Simulation summary

crystal  system  method  bond order (Wiberg) of the Si–C linkage to the departing fragment  IAO charge on the central Si atom [e]  q$_{IAO}$(leaving C) [e]  WBI(Si–O, forming)
the first transition state in the aqueous cleavage of the Si-C bond of Si(OH)3-CH2SiH3 (a cluster model of SiC or SiCO) by water (helped by ethylenediamine)  3 further explicit waters, etchant at 1 mol/L, associative path; at this point: Si-O forms and H transfer  ωB97M-V/SMD//B3LYP-D4  0.75  1.76  -1.10  0.37